DFT results

| Formula | System | Method | Result |
|---|---|---|---|
| gaseous AlMe2Br | - | PBE0-D3(BJ) | central-atom-to-ligand Al-C distance 1.942 Å; central-atom-to-ligand Al-Br distance 2.271 Å; IAO atomic charge at the Al center 1.07 e; net Bader charge on the Al center 2.29 e |
| reactant complex of the gas-phase ligand exchange Ru(C2H5)Cp(CO)2 + Al(CH3)2Cl → RuCpCl(CO)2 + Al(C2H5)(CH3)2 | singlet | ωB97X-D3(BJ) | Al–C separation for the bond created by the reaction 4.39 Å; bond order (Mayer) of the Al–C bond formed on going from reactants to products 0.00 |
| the transition state of the gas-phase ligand exchange AlH(CH3)2 + SiH3N(CH3)2 → AlH(N(CH3)2)(CH3) + SiH3CH3 | singlet path | ωB97X-D3(BJ) | breaking aluminum–carbon bond distance 2.16 Å; Al-C Mayer bond order (breaking bond) 0.53; breaking silicon–nitrogen bond distance 1.96 Å; Si-N Mayer bond order (breaking bond) 0.62; r(Al–N) for the bond being formed 1.90 Å; Mayer bond order (MBO) of the Al–N bond being formed 0.65 |
| the product complex of the gas-phase ligand exchange AlH(CH3)2 + AlH3 → AlH2(CH3) + AlH2(CH3) | singlet | ωB97X-D3(BJ) | length of the Al–C bond that is cleaved in the reaction 3.90 Å; MBO of the Al–C bond that breaks in the reaction 0.00; length of the Al–H bond that is cleaved in the reaction 3.54 Å; MBO of the Al–H bond that breaks in the reaction 0.00; Al–H separation for the bond created by the reaction 1.58 Å; bond order (Mayer) of the Al–H bond formed on going from reactants to products 0.96 |
| gaseous [AlMeCl2]2 | - | PBE0-D3(BJ) | central-atom-to-ligand Al-C distance 1.925 Å; r_min(Al–Cl), centre to ligand 2.099 Å; longest Al–Cl coordination distance at the Al center 2.289 Å; IAO atomic charge at the Al center 0.99 e; net Bader charge on the Al center 2.37 e; d(M···M), M = central atom 3.208 Å |
| transition state of the gas-phase ligand exchange Al(CH3CH(CH3)O)(CH3)2 + SiH2Cl2 → Al(CH3CH(CH3)O)(CH3)Cl + SiH2ClCH3 | singlet path | ωB97X-D3(BJ) | breaking aluminum–carbon bond distance 2.14 Å; Al-C Mayer bond order (breaking bond) 0.49; breaking silicon–chlorine bond distance 2.35 Å; Si-Cl Mayer bond order (breaking bond) 0.61; r(Al–Cl) for the bond being formed 2.23 Å; Mayer bond order (MBO) of the Al–Cl bond being formed 0.71 |
| transition state of the gas-phase ligand exchange ScCp3 + Al(CH3)3 → Sc(CH3)Cp2 + Al(CH3)2Cp | singlet path, step 1 of 2 | ωB97X-D3(BJ) | Al–C separation for the bond created by the reaction 2.66 Å; bond order (Mayer) of the Al–C bond formed on going from reactants to products 0.23 |
| gaseous AlMe(OAc)⁻ | singlet, anion of: (acetato)(methyl)aluminium | ωB97X-D3(BJ) | distance from the aluminum centre to a ligand carbon atom 2.040 Å; min. Al-O distance (centre to ligand) 2.107 Å; longest Al–O distance from the central atom to a ligand 2.116 Å; smallest ∠(C–Al–O) 93 degrees; largest ∠C–Al–O 94 degrees; angle O-Al-O 62 degrees |
| gas-phase reaction Al(CH3)3 + SiH3NHSiH3 → Al(N(SiH3)2)(CH3)2 + CH4 | second reactant: a molecular model of an imide bridge; surface modeled: silicon nitride | ωB97X-D3(BJ) | length of the reacting Al–C bond in the first reactant 1.96 Å; BO_Mayer(Al–C) of the reacting bond in reactant 1 1.05; Hirshfeld charge of Al in the first reactant 0.59 e; second reactant's reacting H–N bond length 1.01 Å; second-reactant Mayer bond order for the H–N bond that undergoes reaction 0.91 |
| reactant complex of the gas-phase ligand exchange Al(CH3CH(CH3)O)(CH3)2 + AlCl3 → Al(CH3CH(CH3)O)(CH3)Cl + Al(CH3)Cl2 | singlet | ωB97X-D3(BJ) | length of the Al–C bond that is cleaved in the reaction 1.94 Å; MBO of the Al–C bond that breaks in the reaction 1.16; length of the Al–Cl bond that is cleaved in the reaction 2.23 Å; MBO of the Al–Cl bond that breaks in the reaction 0.77; Al–Cl separation for the bond created by the reaction 2.35 Å; bond order (Mayer) of the Al–Cl bond formed on going from reactants to products 0.54 |
| product complex for the gas-phase ligand-exchange reaction Al(CH3)3 + BH3 → AlH(CH3)2 + BH2CH3 | singlet | ωB97X-D3(BJ) | length of the Al–C bond that is cleaved in the reaction 3.36 Å; MBO of the Al–C bond that breaks in the reaction 0.00; length of the B–H bond that is cleaved in the reaction 1.30 Å; MBO of the B–H bond that breaks in the reaction 0.52; Al–H separation for the bond created by the reaction 1.75 Å; bond order (Mayer) of the Al–H bond formed on going from reactants to products 0.43 |
| transition state of the gas-phase ligand exchange MoH2Cp2 + AlH3 → MoH3Cp + AlH2Cp | singlet path, step 2 of 2 | ωB97X-D3(BJ) | Al–C separation for the bond created by the reaction 1.97 Å; bond order (Mayer) of the Al–C bond formed on going from reactants to products 0.99 |
| reactant complex (RC) of the protolysis Al(CH3)3(g) + HCOOH(g) → Al(HCOO)(CH3)2(g) + CH4(g) | singlet | ωB97X-D3(BJ) | length of the Al–C bond that is cleaved in the reaction 2.01 Å; MBO of the Al–C bond that breaks in the reaction 0.90; length of the H–O bond that is cleaved in the reaction 1.00 Å; MBO of the H–O bond that breaks in the reaction 0.86; Al–O separation for the bond created by the reaction 2.00 Å; bond order (Mayer) of the Al–O bond formed on going from reactants to products 0.45 |
| gaseous AlMe(OMe)2 | name: dimethoxo(methyl)aluminium | ωB97X-D3(BJ) | distance from the aluminum centre to a ligand carbon atom 1.937 Å; distance from the aluminum centre to a ligand oxygen atom 1.697 Å; smallest ∠(C–Al–O) 121 degrees; largest ∠C–Al–O 123 degrees; angle O-Al-O 117 degrees |
| ligand-exchange pathway from AlF3 + Al(C2H5)3 to Al(C2H5)F2 + Al(C2H5)2F in the gas phase | - | ωB97X-D3(BJ) | r(Al–C) for the bond formed in the first product 1.93 Å; Mayer bond order (MBO) of the newly formed Al–C bond in the first product 1.09; Hirshfeld charge of Al in the first product 0.72 e; length of the newly formed Al–F bond in the second product 1.67 Å; Mayer bond order (MBO) of the newly formed Al–F bond in the second product 1.06; Hirshfeld charge on Al in the second product 0.63 e |
| transition state of the gas-phase reaction Al(CH3CH(CH3)O)(CH3)2 + cyclo[OSiH2OSiH2] → Al(OSiH2OSiH2CH3)(CH3CH(CH3)O)(CH3) | singlet path; second reactant: a molecular model of a siloxane ring of two Si; surface modeled: silica | ωB97X-D3(BJ) | breaking aluminum–carbon bond distance 2.21 Å; Al-C Mayer bond order (breaking bond) 0.42; breaking silicon–oxygen bond distance 1.91 Å; Si-O Mayer bond order (breaking bond) 0.56; r(Al–O) for the bond being formed 1.78 Å; Mayer bond order (MBO) of the Al–O bond being formed 0.75 |
| gaseous AlMe2(NSi2H6) | NSi2H6: disilylamido | PBE0-D3(BJ) | central-atom-to-ligand Al-C distance 1.950 Å; central-atom-to-ligand Al-N distance 1.808 Å; IAO atomic charge at the Al center 1.18 e; net Bader charge on the Al center 2.34 e |
| gas-phase ligand-exchange TS for Ti(CH3)Cl3 + AlH3 → TiHCl3 + AlH2(CH3) | singlet path, step 2 of 2 | ωB97X-D3(BJ) | Al–C separation for the bond created by the reaction 2.07 Å; bond order (Mayer) of the Al–C bond formed on going from reactants to products 0.64 |
| saddle point for the gas-phase Al(CH3)2Cl + SiH2Cl2 → Al(SiHCl2)(CH3)Cl + CH4 silylation reaction | singlet path | ωB97X-D3(BJ) | breaking aluminum–carbon bond distance 2.08 Å; Al-C Mayer bond order (breaking bond) 0.71; breaking hydrogen–silicon bond distance 1.85 Å; H-Si Mayer bond order (breaking bond) 0.39; r(Al–Si) for the bond being formed 2.63 Å; Mayer bond order (MBO) of the Al–Si bond being formed 0.39 |
| gaseous AlMe2Cl(NH3) | - | PBE0-D3(BJ) | central-atom-to-ligand Al-C distance 1.960 Å; central-atom-to-ligand Al-Cl distance 2.167 Å; central-atom-to-ligand Al-N distance 2.049 Å; IAO atomic charge at the Al center 1.07 e; net Bader charge on the Al center 2.37 e |
| the transition state of the gas-phase ligand exchange Ir(EtCp)(chd) + AlCl3 → Ir(chd)Cl + Al(EtCp)Cl2 | singlet path, step 1 of 2; chd: 1,3-cyclohexadiene | ωB97X-D3(BJ) | Al–C separation for the bond created by the reaction 2.07 Å; bond order (Mayer) of the Al–C bond formed on going from reactants to products 0.72 |
| intermediate of the gas-phase ligand exchange Ru(EtCp)(dmpd) + AlH3 → RuH(dmpd) + AlH2(EtCp) | singlet, with both the old and the new bonds; dmpd: 2,4-dimethylpentadienyl | ωB97X-D3(BJ) | Al–C separation for the bond created by the reaction 2.02 Å; bond order (Mayer) of the Al–C bond formed on going from reactants to products 1.10 |
| an intermediate of the gas-phase ligand exchange Al(CH3)2Cl + BH3 → AlH(CH3)Cl + BH2CH3 | singlet, with both the old and the new bonds | ωB97X-D3(BJ) | length of the Al–C bond that is cleaved in the reaction 2.15 Å; MBO of the Al–C bond that breaks in the reaction 0.45; length of the B–H bond that is cleaved in the reaction 1.29 Å; MBO of the B–H bond that breaks in the reaction 0.52; Al–H separation for the bond created by the reaction 1.73 Å; bond order (Mayer) of the Al–H bond formed on going from reactants to products 0.44 |
| gas-phase ligand exchange Al(CH3CH(CH3)O)(CH3)2 + SiH2Cl2 → Al(CH3CH(CH3)O)(CH3)Cl + SiH2ClCH3 | - | ωB97X-D3(BJ) | length of the reacting Al–C bond in the first reactant 1.95 Å; BO_Mayer(Al–C) of the reacting bond in reactant 1 1.08; Hirshfeld charge of Al in the first reactant 0.61 e; second reactant's reacting Si–Cl bond length 2.04 Å; second-reactant Mayer bond order for the Si–Cl bond that undergoes reaction 1.18; charge on the silicon centre in the second reactant by Hirshfeld partitioning 0.35 e |
| saddle point for the gas-phase AlH(CH3)2 + SiHCl3 → AlH(SiCl3)(CH3) + CH4 silylation reaction | singlet path | ωB97X-D3(BJ) | breaking aluminum–carbon bond distance 2.10 Å; Al-C Mayer bond order (breaking bond) 0.69; breaking hydrogen–silicon bond distance 1.82 Å; H-Si Mayer bond order (breaking bond) 0.41; r(Al–Si) for the bond being formed 2.65 Å; Mayer bond order (MBO) of the Al–Si bond being formed 0.36 |
| the reactant complex of the gas-phase reaction Al(CH3CH(CH3)O)(CH3)2 + cyclo[OSiH2OSiH2OSiH2] → Al(OSiH2OSiH2OSiH2CH3)(CH3CH(CH3)O)(CH3) | singlet; second reactant: a molecular model of a siloxane ring of three Si; surface modeled: silica | ωB97X-D3(BJ) | length of the Al–C bond that is cleaved in the reaction 1.95 Å; MBO of the Al–C bond that breaks in the reaction 1.15; length of the Si–O bond that is cleaved in the reaction 1.68 Å; MBO of the Si–O bond that breaks in the reaction 0.96; Al–O separation for the bond created by the reaction 1.89 Å; bond order (Mayer) of the Al–O bond formed on going from reactants to products 0.55 |
| intermediate of the gas-phase ligand exchange Sc(MeCp)3 + AlH3 → ScH(MeCp)2 + AlH2(MeCp) | singlet, with both the old and the new bonds | ωB97X-D3(BJ) | Al–C separation for the bond created by the reaction 2.11 Å; bond order (Mayer) of the Al–C bond formed on going from reactants to products 0.82 |
| intermediate of the gas-phase ligand exchange Ir(CH2CHCHCH2)Cp + AlH3 → IrH(CH2CHCHCH2) + AlH2Cp | singlet, with both the old and the new bonds | ωB97X-D3(BJ) | Al–C separation for the bond created by the reaction 2.01 Å; bond order (Mayer) of the Al–C bond formed on going from reactants to products 1.09 |
| gaseous AlMe2(acac) | acac: acetylacetonato | PBE0-D3(BJ) | central-atom-to-ligand Al-C distance 1.955 Å; central-atom-to-ligand Al-O distance 1.846 Å; IAO atomic charge at the Al center 1.25 e; net Bader charge on the Al center 2.42 e |
| gaseous Al(iPr)Cl | name: chloro(isopropyl)aluminium | ωB97X-D3(BJ) | distance from the aluminum centre to a ligand carbon atom 1.993 Å; r(Al-Cl) 2.125 Å; C–Al–Cl angle 113 degrees |
| gaseous AlMe2(NMe2) | - | PBE0-D3(BJ) | central-atom-to-ligand Al-C distance 1.956 Å; central-atom-to-ligand Al-N distance 1.781 Å; IAO atomic charge at the Al center 1.14 e; net Bader charge on the Al center 2.33 e |
| gaseous AlMe2(OMe) | name: methoxodimethylaluminium | ωB97X-D3(BJ) | distance from the aluminum centre to a ligand carbon atom 1.943 Å; r(Al-O) 1.702 Å; angle C-Al-C 125 degrees; smallest ∠(C–Al–O) 117 degrees; largest ∠C–Al–O 118 degrees |